compound & space group & case & theory & remark & result \\
\hline
alpha-alumina & R$\bar{3}$c & Mg$_\text{Al}$–H$_\text{i}$, in its lowest form at each charge & DD-r2SCAN & not checked against measurements & relaxation volume in charge state 0 6.1 Å³; strain derivative of the formation energy in charge state 0 under tensile biaxial strain in the (001) plane -167 meV/%; rate of change of the formation energy with uniaxial-stress tensile strain along [100], q = 0, lowest value over orientations -93 meV/%; maximum ∂E$_{form}$/∂ε over orientations, uniaxial tension along [100] with lateral relaxation, charge state 0 -38 meV/% \\
Ge (germanium) & - & point defect O$_\text{Ge}$, in its lowest form at each charge & DFT-r2SCAN & - & trace of the relaxation volume tensor for q = -1, E$_{F}$ at the VBM -10.7 Å³; V$_{rel}$ (q = -1, E$_{F}$ = CBM) -18.1 Å³; minimum dE_f/dε over defect orientations for biaxial tensile strain in the (001) plane, q = -1, E$_{F}$ at the VBM -3 meV/%; largest (most positive) strain derivative of the formation energy among defect orientations, (001) biaxial tension, charge state -1, Fermi level at the valence band maximum 192 meV/%; lowest slope of formation energy vs. tensile strain among defect orientations, uniaxial stress along [110], charge -1, Fermi level at the valence band maximum -1 meV/%; max. dE_f/dε over orientations (uniaxial stress ∥ [110], tensile ε > 0, q = -1, E$_{F}$ = E$_{VBM}$) 132 meV/% \\
fluorite-type CoSi2 & Fm-3m & vacancy of Si & RPBE & not checked against measurements & relaxation volume -4.8 Å³; biaxial strain coefficient of the formation energy, (001) plane, tensile strain positive 38 meV/%; ∂E$_{form}$/∂ε for [100] uniaxial loading with free lateral relaxation, tensile strain positive 12 meV/% \\
monoclinic HfZrO$_{4}$ (HZO) & Pc & C$_\text{O}$–Si$_\text{Hf}$, an ordered alloy, in its lowest form at each charge & DFT-HSE06 & not checked against measurements & trace of the relaxation volume tensor for q = -2, E$_{F}$ at the VBM 9.0 Å³; V$_{rel}$ (q = -2, E$_{F}$ = CBM) 5.5 Å³; change in formation energy per unit tensile biaxial strain in the (001) plane for charge state -2 with the Fermi level at the valence band maximum -190 meV/%; formation energy strain slope, uniaxial tension ∥ [100], q = -2, E$_{F}$ − E$_{VBM}$ = 0 -27 meV/% \\
alpha-quartz SiO2 & P3221 & interstitial Fe, in its lowest form at each charge & DFT-HSE06 & energies and stresses disagree on it; not checked against measurements & trace of the relaxation volume tensor for q = +2, E$_{F}$ at the VBM 2.7 Å³; V$_{rel}$ (q = +2, E$_{F}$ = CBM) 36.3 Å³ \\
monoclinic InGaZnO$_{4}$ (IGZO) & P2/m & N$_\text{O}$–V$_\text{In}$, with its cations ordered, in its lowest form at each charge & DFT-r2SCAN & depends on the cell's size; not checked against measurements & trace of the relaxation volume tensor for q = +2, E$_{F}$ at the VBM 13.2 Å³; V$_{rel}$ (q = +2, E$_{F}$ = CBM) 19.5 Å³; change in formation energy per unit tensile biaxial strain in the (001) plane for charge state +2 with the Fermi level at the valence band maximum 212 meV/%; formation energy strain slope, uniaxial tension ∥ [100], q = +2, E$_{F}$ − E$_{VBM}$ = 0 -8 meV/% \\
tetragonal Al$_{3}$Ti (titanium trialuminide) & I4/mmm & point defect Co$_\text{Al}$, the 2b Al site, D022 structure & DFT-r2SCAN & - & defect relaxation volume (256-site supercell) -3.2 Å³; minimum interatomic distance between the defect atom and Ti 2.71 Å; Bader charge on the Co point-defect atom -0.80 e; μ_Co of the defect atom (local, > 0 if aligned with the cell moment) 2.01 Bohr magnetons \\
L12 scandium trialuminide & - & point defect P$_\text{Sc}$ & DFT-r2SCAN & not checked against measurements & relaxation volume 4.5 Å³; biaxial strain coefficient of the defect formation energy ((001) plane, tensile positive), lowest value over all orientations -79 meV/%; biaxial strain coefficient of the defect formation energy ((001) plane, tensile positive), highest value over all orientations -23 meV/%; strain sensitivity of the defect formation energy under [100] uniaxial tensile stress, signed minimum over orientations -33 meV/%; dE_f/dε for uniaxial stress ∥ [100] (ε > 0 in tension, max. over orientations) 14 meV/% \\
A-lanthanum oxide & - & point defect Mn$_\text{La}$, in its lowest form at each charge & DFT-r2SCAN & not checked against measurements & trace of the relaxation volume tensor for q = +2, E$_{F}$ at the VBM 4.0 Å³; V$_{rel}$ (q = +2, E$_{F}$ = CBM) 4.6 Å³ \\
ferroelectric orthorhombic hafnium oxide & - & H$_\text{i}$–O$_\text{i}$, in its lowest form at each charge & DD-r2SCAN & not checked against measurements & trace of the relaxation volume tensor for q = -3, E$_{F}$ at the VBM 11.4 Å³; V$_{rel}$ (q = -3, E$_{F}$ = CBM) 6.0 Å³; change in formation energy per unit tensile biaxial strain in the (001) plane for charge state -3 with the Fermi level at the valence band maximum -108 meV/%; formation energy strain slope, uniaxial tension ∥ [100], q = -3, E$_{F}$ − E$_{VBM}$ = 0 52 meV/% \\
Ir & Fm-3m & Os on Ir's site & DFT-r2SCAN & - & defect relaxation volume (216-site supercell) -0.2 Å³; minimum interatomic distance between the defect atom and Ir 2.70 Å; Bader charge on the Os point-defect atom 0.35 e \\
monoclinic zirconia & P2$_{1}$/c & point defect C$_\text{O}$, in its lowest form at each charge & DFT-HSE06 & not checked against measurements & trace of the relaxation volume tensor for q = -2, E$_{F}$ at the VBM 6.9 Å³; V$_{rel}$ (q = -2, E$_{F}$ = CBM) 8.0 Å³; change in formation energy per unit tensile biaxial strain in the (001) plane for charge state -2 with the Fermi level at the valence band maximum -184 meV/%; formation energy strain slope, uniaxial tension ∥ [100], q = -2, E$_{F}$ − E$_{VBM}$ = 0 -119 meV/% \\
bixbyite indium oxide & Ia$\bar{3}$ & point defect Y$_\text{In}$, in its lowest form at each charge & DFT-HSE06 & not checked against measurements & relaxation volume in charge state 0 4.6 Å³; minimum dE_f/dε over defect orientations for biaxial tensile strain in the (001) plane, charge state 0 -57 meV/%; max. slope of formation energy vs. (001) biaxial tensile strain across orientational variants of the defect, charge 0 -45 meV/%; rate of change of the formation energy with uniaxial-stress tensile strain along [110], q = 0, lowest value over orientations -32 meV/%; maximum ∂E$_{form}$/∂ε over orientations, uniaxial tension along [110] with lateral relaxation, charge state 0 2 meV/% \\
rhombohedral lanthanum aluminate & R$\bar{3}$c & point defect V$_\text{O}$, in its lowest form at each charge & DFT-HSE06 & rough, as the host's stress is far from linear; not checked against measurements & relaxation volume in charge state 0 -1.2 Å³; strain derivative of the formation energy in charge state 0 under tensile biaxial strain in the (001) plane 37 meV/%; rate of change of the formation energy with uniaxial-stress tensile strain along [100], q = 0, lowest value over orientations -35 meV/%; maximum ∂E$_{form}$/∂ε over orientations, uniaxial tension along [100] with lateral relaxation, charge state 0 30 meV/% \\
tetragonal TiAl (titanium aluminide) & P4/mmm & interstitial C diffusion, at the highest saddle for diffusion in three dimensions, C next to 3 Al and 3 Ti & DFT-r2SCAN & run without spin, though r2SCAN would give the crystal moments; rough, from a coarse k-mesh & relaxation volume 9.5 Å³ \\
β-Ga2O3 & C2/m & N on O's site next to Ti on Ga's site, in its lowest form at each charge & DD-r2SCAN & the pair may not be bound; not checked against measurements & trace of the relaxation volume tensor for q = +2, E$_{F}$ at the VBM 5.3 Å³; V$_{rel}$ (q = +2, E$_{F}$ = CBM) 19.6 Å³; change in formation energy per unit tensile biaxial strain in the (001) plane for charge state +2 with the Fermi level at the valence band maximum -213 meV/%; formation energy strain slope, uniaxial tension ∥ [100], q = +2, E$_{F}$ − E$_{VBM}$ = 0 -110 meV/% \\